Simulation summary

Formula  Symmetry  Case  Theory  γ_surf [J/m2]
Pt2Al  Pnma  (100) surface, ending in Pt over Pt and Al  r2SCAN meta-GGA  1.99
TbPt2Sn (10-13)  P6_3/mmc, hexagonal  terminated by half a layer of Sn, with TbPt2 beneath  r2SCAN meta-GGA  1.28
La7GaBi2N2 (1 0 1)  I4/mmm, tetragonal  terminated by half a layer of Ga, with La beneath  r²SCAN+rVV10  0.97
Mg6In5Sn (1 0 0)  Immm, orthorhombic  Mg6In5Sn-terminated, with Mg6In5Sn beneath  r2SCAN meta-GGA  0.60
Ca3LaIr  C2/m  (11-1) surface, ending in Ca over Ca and CaLa  r2SCAN meta-GGA  0.45
K2PaF7  C2/c  (001) surface, ending in half a plane of F over half a plane of F and F  r2SCAN meta-GGA  0.26
ScSn2  I41/amd  (103) surface, ending in Sn over Sn, Sn and Sc  r2SCAN meta-GGA  0.93
RuAl2  Fddd  (010) surface, ending in Al over Ru  r2SCAN meta-GGA  2.59